First-principles data

We ran PBEsol on Zn3Ta2NbF18 (space group Immm) (remark: doubtful: the average over energy may be far from the value at the Fermi level itself, and can even change the other way) and found that its DOS within ~0.4 eV of EF is 1.014 states/eV per atom.

We ran r2SCAN on the (100) surface plane of Ca2Pb (dicalcium plumbide) (space group Pnma) (7.4 Å film) and found that its electron affinity is 2.44 eV.

We ran rVV10 on lithium rhenium iodide (Li2ReI6) (space group P-31m) (remark: not the ground state; doubtful) and found that its average electron effective mass is 0.87 m₀.

When Sc4RuCo (space group I422) is calculated with PBEsol (remark: without LO-TO splitting), the maximum zone-center phonon frequency (no LO-TO splitting) is 256 1/cm.

When a neutral Y vacancy in Y2LuAlO6 (space group R-3) (30-atom cell) is calculated with HSE06, the theoretical maximum bandgap in the neighbourhood of the Fermi energy is 4.274 eV, the theoretical occupied-unoccupied gap is 0.000 eV, the net μ_spin per cell is 3 Bohr magnetons and the maximum local spin moment is 0.637 Bohr magnetons.

We ran PBEsol on Cu2FeGe3 (space group Cmmm) and found that its total magnetic moment per atom is 0.07 μ_B/atom.

We ran HSE06 on a sheet of Sn2HfF8 (space group C2/m) (2 layers) and found that its electron affinity is 1.65 eV.

We ran r2SCAN on Ir substituting for Ti in L12 TiPt3 (space group Pm-3m) (1 in 8) (remark: doubtful) and found that its DOS within ~0.4 eV of EF is 0.660 states/eV per atom.